At the r2SCAN level, rhombohedral Ti3RhSe6 in No. 148 shows a shear modulus of 48.4 GPa, a Young's modulus of 119 GPa, a Poisson ratio of 0.23, a density of 6.03 g/cm³, a hydrostatic bulk modulus of 72.9 GPa and a universal anisotropy index of 0.07.
At the r²SCAN+rVV10 level, monoclinic Re2HgSrO8 in No. 12 shows a nearest neighbours (Re–O) of 1.71 Å, a nearest neighbours (Sr–O) of 2.48 Å and a nearest neighbours (Hg–O) of 3.14 Å.
According to r2SCAN, orthorhombic RuSr2RbO5 in No. 71 has an electron density of states mass of 11 m_e, an effective density of conduction states at 300 K of 8.8e+20 per cm³, a distance to the next conduction band of its spin of 0.00 eV, a hole mass of 8.1 m_e, a hole density of states mass of 11 m_e and an effective density of valence states at 300 K of 9.2e+20 per cm³.
According to r²SCAN+U+rVV10, monoclinic MnIF2 in No. 12 has a volume of 19.1 Å³/atom.
At the r2SCAN level, orthorhombic bismuth zinc oxyborate in No. 32 shows a mean Bader basin volume (Bi) of 18.8 Å³, a mean Bader basin volume (Zn) of 10.4 Å³, a mean Bader basin volume (B) of 1.4 Å³ and a mean Bader basin volume (O) of 13.6 Å³.
According to r2SCAN, rhombohedral ScPd3Cs2F12 in No. 166 has a states at the Fermi level per eV per atom of its element (Pd 4d) of 0.048, a states at the Fermi level per eV per atom of its element (Sc 3d) of 0.00 and a states at the Fermi level per eV per atom of its element (F 2p) of 0.009.
At the r2SCAN level, D023-vanadium trialuminide shows a nearest neighbours (Al–Al) of 2.68 Å and a nearest neighbours (V–Al) of 2.68 Å.
According to r2SCAN, tetragonal InZnSr2 in No. 123 has an interband ε2 (0.5 eV) of 58, an interband ε2 (0.75 eV) of 45, an interband ε2 (1 eV) of 19, an interband ε2 (1.25 eV) of 14, an interband ε2 (1.5 eV) of 14 and an interband ε2 (2 eV) of 13.
At the r²SCAN+rVV10 level, orthorhombic N6H15Ta2Cl7 in No. 63 shows a computed least direct gap with spin-orbit coupling of 2.55 eV.
According to r²SCAN+U, monoclinic Fe6MnBa7F34 in No. 12 has a gap slope with pressure of -65.0 meV/GPa, a computed gap slope with log volume of 3.69 eV, a computed least direct gap slope with log volume of 3.12 eV, a log moment slope with log volume of 0.02 and a hydrostatic bulk modulus of 56.8 GPa.
According to HSE06, rhombohedral Ce3NaCs4Te8 in No. 166 has a computed band gap of 0.00 eV.
According to r2SCAN, orthorhombic Cu2Rh2La3Si4 in No. 71 has a mean Bader basin volume (La) of 21.1 Å³, a mean Bader basin volume (Rh) of 23.6 Å³, a mean Bader basin volume (Cu) of 14.8 Å³ and a mean Bader basin volume (Si) of 18.9 Å³.